{"compound": "Ta3W", "space_group": "Pm-3n", "system": "(221) surface", "method": "DFT (r2SCAN)", "work function [eV]": 3.92}
{"compound": "CoS4ScV", "space_group": "C2/m", "method": "r2SCAN+rVV10", "magnetic moment per atom [μB per atom]": 0.00}
{"compound": "Fe2NbSb", "space_group": "Pmn21", "method": "r2SCAN+rVV10", "remark": "the magnetic order is undecided", "max. atomic moment [μ_B]": 2.90, "saturation magnetic polarisation Js [T]": 0.00, "Fermi-level spin polarization magnitude [%]": 0.00, "energetic preference for ferromagnetism over the lowest-lying alternative ordering [meV per magnetic atom]": -95}
{"compound": "AuF7Ru", "space_group": "Pnma", "method": "r2SCAN+rVV10", "crystal density [g/cm³]": 5.34, "E_hull (compound itself excluded from the hull) [meV/atom]": 16, "cohesion energy [eV/atom]": 3.49}
{"compound": "Ce2Co3N2P2", "space_group": "Cmcm", "method": "r2SCAN+rVV10", "crystal density [g/cm³]": 6.88, "E_hull (compound itself excluded from the hull) [meV/atom]": 138, "cohesion energy [eV/atom]": 5.52, "electronic DOS g(EF) [per eV per atom]": 0.46}
{"compound": "MoCr3H4", "space_group": "P63/mmc", "method": "DFT (r2SCAN)", "bulk elastic modulus [GPa]": 124}
{"compound": "NO2ScZr", "space_group": "Ibca", "method": "diffusion Monte Carlo on cohesion (with LDA's fixed nodes)", "DMC atomization energy per atom [eV/atom]": 7.10}
{"compound": "Ca4HfSi4O14·5H2O", "space_group": "P1", "method": "r2SCAN+rVV10", "E_f [eV/atom]": -2.44}
{"compound": "O7P2Si", "space_group": "Pa-3", "method": "hybrid DFT (HSE06)", "theoretical minimum direct band gap [eV]": 7.94}
{"compound": "TiRuO4", "space_group": "P21/c", "method": "DFT (r2SCAN)", "magnetic moment per atom [μB per atom]": 0.00}
{"compound": "Ca5P4V", "space_group": "P3m1", "method": "DFT (r2SCAN)", "E_f [eV/atom]": -1.04}
{"compound": "La2CuSiN4", "space_group": "P-1", "method": "DFT (r2SCAN)", "magnetic moment per atom [μB per atom]": 0.01}